Calculated properties

[PBEsol] Ba₂SrMgZn₂Se₆ (#12): static dielectric constant = 12.8
[PBEsol] trirutile zinc tantalate, under uniaxial strain of -3% in the [001] direction: static dielectric constant = 37.0 [experiment: unstrained ZnTa2O6 (Pbcn): static permittivity 37.6 (ceramic, microwave frequency)]
[PBEsol] Mg₃Zn₃SSe₂Te₃ (#6) (remark: doubtful): static dielectric constant = 9.5
[PBEsol] CuZn2AlTe4 (I-42m) (remark: doubtful): static dielectric constant = 11.7